Calculated properties

HLE16 run on Cu2GeS2Te (Imm2) finished: reciprocal of the direction-averaged inverse hole effective mass = 0.420 m0
PBEsol+DMFT run on Mn4Ir2Co4CuAuAl4 (I-42m) finished: maximum long-time d-shell magnetic moment in the paramagnetic phase = 3.564 μB, highest instantaneous on-site magnetic moment of the d electrons = 3.719 μB
BLYP run on AuGe2LaPd (P4/nmm), (100) face, 8.8 Å film (remark: doubtful: it includes the strain energy of another functional's geometry) finished: surface energy = 0.55 J/m^2
r²SCAN run on Co9Ir2Ru (P-6m2), Fe(Co) (site 5 of 5), 11.1% Fe finished: N(E) within ~0.4 eV of E_F = 0.952 states/eV per atom, spin polarisation near the Fermi level = -38.88 %, net spin magnetic moment per cell = 17.5 μB, largest atomic spin magnetic moment = 2.448 μB